First-principles data

Within r2SCAN+D3(BJ)-ATM, the Nb4W5(100) surface (I4/mmm) (film thickness 14.4 Å) is found to have a surface formation energy of 4.07 J/m^2.
the Cu2CdSiSe3Te(010) surface (Cm) (film thickness 4.1 Å) was studied in HSE, where its surface formation energy equals 0.34 J/m^2.
Within MACE-MPA-0 (machine-learned potential), the NiAu(110) surface (P4/nmm) (film thickness 8.0 Å) is found to have a surface formation energy of 1.31 J/m^2.
the Sc3ZnAl3Ge2(10-10) surface (P-62m) (film thickness 17.6 Å) was studied in LDA (remark: doubtful: it includes the strain energy of another functional's geometry), where its surface formation energy equals 1.40 J/m^2.
Within r²SCAN, the TaNbMo2(110) surface (P4/mmm) (film thickness 9.0 Å) is found to have a surface formation energy of 2.80 J/m^2.
the aluminum orthoarsenate(100) surface (Cmmm) (film thickness 6.0 Å) was studied in vdW-DF3-opt1, where its surface formation energy equals 2.07 J/m^2.
The (100) surface of TbNiSb2 (P4/nmm) (6.4 Å film) was studied in GGA-PBEsol, where its surface formation energy equals 1.09 J/m^2.
the Pt2NiCu9(0001) surface (P-3m1) (film thickness 18.8 Å) was studied in EAM (force field), where its surface formation energy equals 2.14 J/m^2.
Within HSE03, the InRhO3(001) surface (Pnma) (film thickness 5.3 Å) (remark: doubtful: it includes the strain energy of another functional's geometry) is found to have a surface formation energy of 1.63 J/m^2.
Within HSE, the Ge2SeTe(11-20) surface (R3m) (film thickness 4.1 Å) is found to have a surface formation energy of 0.17 J/m^2.
The (10-10) surface of Ca3Mg4 (P63/m) (8.1 Å film) was studied in LDA (remark: doubtful: it includes the strain energy of another functional's geometry), where its surface formation energy equals 0.66 J/m^2.
Within LDA, the calcium dioxide(010) surface (C2/c) (film thickness 7.1 Å) (remark: doubtful: it includes the strain energy of another functional's geometry) is found to have a surface formation energy of 1.39 J/m^2.
the CsKPdH4(100) surface (I-4m2) (film thickness 15.2 Å) was studied in AM05 (remark: doubtful: it includes the strain energy of another functional's geometry), where its surface formation energy equals 0.15 J/m^2.
the AgCd2AlS4(100) surface (I-42m) (film thickness 5.7 Å) was studied in LDA (remark: doubtful: it includes the strain energy of another functional's geometry), where its surface formation energy equals 0.79 J/m^2.
the HfTaVC2(11-20) surface (R3m) (film thickness 7.8 Å) was studied in GGA-PBEsol, where its surface formation energy equals 3.33 J/m^2.
the HfMnIrRh(110) surface (F-43m) (film thickness 6.6 Å) was studied in HSE (remark: doubtful: it includes the strain energy of another functional's geometry), where its surface formation energy equals 2.17 J/m^2.
the FeCo4(0001) surface (R-3m) (film thickness 8.0 Å) was studied in MEAM (force field), where its surface formation energy equals 2.06 J/m^2.
the Rb2K2BeAs2(11-20) surface (R-3m) (film thickness 14.2 Å) was studied in r2SCAN+D4+SOC (remark: doubtful: it includes the strain energy of another functional's geometry), where its surface formation energy equals 0.35 J/m^2.
Within r²SCAN, the (001) surface of β-CsBiS2 (P21/c) (3.6 Å film) is found to have a surface formation energy of 0.25 J/m^2.
Within GGA-PBEsol, the BaCa4Zn(110) surface (P4/mmm) (film thickness 10.8 Å) is found to have a surface formation energy of 0.48 J/m^2.
The (100) surface of Pd5Au2Sb (I4/mmm) (8.2 Å film) was studied in r²SCAN, where its surface formation energy equals 1.33 J/m^2.
Within HSE12, the Sc3Te4(110) surface (C2/m) (film thickness 11.6 Å) (remark: doubtful: it includes the strain energy of another functional's geometry) is found to have a surface formation energy of 0.57 J/m^2.
The (100) surface of CaMn2NP (Cmcm) (7.1 Å film) was studied in r²SCAN, where its surface formation energy equals 1.40 J/m^2.
The (001) surface of HfPtGe (Pnma) (7.6 Å film) was studied in r2SCAN+rVV10, where its surface formation energy equals 2.39 J/m^2.
Within BEEF-vdW, the ScNi2Ga(110) surface (Fm-3m) (film thickness 8.4 Å) (remark: doubtful: it includes the strain energy of another functional's geometry) is found to have a surface formation energy of 1.37 J/m^2.
Within PET-OMAD-S (machine-learned potential), the Ba2AuCu(010) surface (Amm2) (film thickness 4.5 Å) is found to have a surface formation energy of 0.42 J/m^2.
the α-TiAu(100) surface (film thickness 6.6 Å) was studied in GGA-PBEsol, where its surface formation energy equals 2.10 J/m^2.
The (010) surface of LaPbO2Cl (P21/m) (8.2 Å film) was studied in r²SCAN, where its surface formation energy equals 0.58 J/m^2.
the Y3As2Bi(10-10) surface (P-3m1) (film thickness 10.7 Å) was studied in WC (remark: doubtful: it includes the strain energy of another functional's geometry), where its surface formation energy equals 1.59 J/m^2.
the Sc3Mo4(101) surface (I4/mmm) (film thickness 9.4 Å) was studied in HISS (remark: doubtful: it includes the strain energy of another functional's geometry), where its surface formation energy equals 2.22 J/m^2.
Within r²SCAN, the (010) surface of TiAu2Zn2 (Cmcm) (8.6 Å film) is found to have a surface formation energy of 1.17 J/m^2.
The (110) surface of TiTaW2 (F-43m) (9.0 Å film) was studied in AM05 (remark: doubtful: it includes the strain energy of another functional's geometry), where its surface formation energy equals 2.97 J/m^2.